formula & space group & system & theory & remark & net spin moment [Bohr magnetons per atom] \\
\hline
Pd5Fe2 & No. 71 & constrained to the Fe2Co5 lattice & DFT (PBEsol) & - & 0.90 \\
CsK2RhO2 & I4/mmm & - & vdW-DF-cx & - & 0.33 \\
TiCr2Te2Se2 & No. 8 & under uniaxial strain of -0.5% in the [100] direction & r2SCAN meta-GGA & - & 1.12 \\
Sr3MnN3 & P63/m & spins alternating (0001) planes & r2SCAN meta-GGA & - & 0.00 \\
GaPdRhNi & No. 216 & - & DFT-LDA & - & 0.16 \\
double perovskite strontium nickel tungstate & No. 87 & - & vdW-DF-cx & - & 0.20 \\
ZrNiLa2O6 & No. 148 & - & HSE06 hybrid DFT & not the ground state & 0.20 \\
MnCrF6 & No. 148 & - & r²SCAN+rVV10 & - & 0.12 \\
U2PN2 & I4/mmm & - & r2SCAN meta-GGA & - & 0.60 \\
Al4CuMn3 & No. 47 & +1.2% biaxial strain parallel to (001) & r2SCAN meta-GGA & - & 1.05 \\
Zn3CoTi8 & No. 123 & - & DFT (PBEsol) & - & 0.02 \\
RhKF6 & No. 148 & -2% biaxial strain parallel to (10-10) & HSE06 hybrid DFT & - & 0.25 \\
VTiHf2O8 & No. 25 & at p = 4.5 GPa & HSE06 hybrid DFT & - & 0.08 \\
HfTi5CrN7 & No. 160 & - & HSE06 hybrid DFT & - & 0.14 \\
spinel nickel germanate & - & under uniaxial strain of +1.5% in the [110] direction & vdW-DF2 & - & 0.57 \\
Ni4PdMn & No. 216 & collinear uudd ordering & r2SCAN meta-GGA & - & 0.00 \\